Simulation summary

| compound | space group | observed | method | remark | result |
|---|---|---|---|---|---|
| RaAsS₃ | Cmc2₁, orthorhombic | - | r²SCAN+rVV10 | - | density ρ 4.85 g/cc; ΔE vs. competing phases 17 meV/atom; E_coh per atom 3.92 eV per atom |
| Ac₂BiSbO₂ | P-4m2, tetragonal | - | r²SCAN+rVV10, for the best-conducting or the mean polarisation | - | lowest plasmon energy (best-conducting or mean polarization) 3.66 eV |
| Th₂Re₃Tc | P6₃/mmc, hexagonal | - | DFT (r2SCAN) | - | density ρ 15.82 g/cc; ΔE vs. competing phases -17 meV/atom; E_coh per atom 6.91 eV per atom; D(EF) 0.77 per eV per atom |
| LiCa₃RuO₆ | R-3c, rhombohedral | - | DFT (r2SCAN) | - | density ρ 4.11 g/cc; ΔE vs. competing phases -31 meV/atom; E_coh per atom 5.35 eV per atom |
| rhenium trioxide | P6/mmm, hexagonal | - | DFT (r2SCAN) | the magnetic order is undecided | largest atom-resolved magnetic moment 0.18 μ_B; magnetization 0.09 T; modulus of the electron spin polarization P(EF) 69 %; E(lowest non-FM order) − E(FM) 0.0 meV per magnetic atom |
| LiCdGaF₆ | P-31c, trigonal | - | a symmetry test for polarity (on r²SCAN's structure) | - | intrinsic coercive field 0.0 MV/cm |
| ZnSiSbAs | Cc, monoclinic | - | DFT (r2SCAN) | - | magnetic moment per atom 0.0 μB/atom |
| ZrTiO4 | P21212 | - | r²SCAN, for one domain at 0 K | - | unsigned longitudinal piezoelectric modulus d in the c direction 0.0 pC/N |
| K₃Pb₃Sn₂SiH₃ | P31m, trigonal | - | hybrid DFT (HSE06) | - | calculated Eg^dir 0.43 eV |
| BaOs₄Sb₁₂ skutterudite | - | - | a learned potential, Reuss's bound at 300 K, on a structure that the potential relaxed and DFT didn't | - | Reuss bulk modulus at 300 K from a machine-learning interatomic potential 106.6 GPa |
| tin monoxide | P2₁/c, monoclinic | SnO (P4/nmm): smallest direct gap = 2.5 eV | hybrid DFT (HSE06) | - | calculated Eg^dir 2.20 eV |
| TaNbB2O8 | I-4m2 | - | DFT (r2SCAN) | - | max. k_t² 0.0 %; largest d33 over all crystal orientations 0.1 pC/N; highest longitudinal piezoelectric stress constant 0.04 C/m²; maximum e31,f 0.05 C/m²; maximum longitudinal piezoelectric voltage coefficient 0.8 mV m/N; (e31,f²/ε)_max 0.0 GPa |
| Nb₂PTe₂ | R-3m, rhombohedral | - | r²SCAN+rVV10, from the Fermi surface | - | mean plasma energy ħω_p 3.48 eV |
| Sn2(BO3)F | P321 | - | r²SCAN+rVV10 | - | density ρ 5.53 g/cc; E_coh per atom 5.26 eV per atom |
| SrPt₂Ge₂ | I4/mmm, tetragonal | - | DFT (r2SCAN) | - | magnetic moment per atom 0.0 μB/atom |
| BaRhH₃ | Pm-3m, cubic | - | DFT (r2SCAN) | - | density ρ 6.77 g/cc; ΔE vs. competing phases 67 meV/atom; E_coh per atom 3.41 eV per atom; D(EF) 0.20 per eV per atom |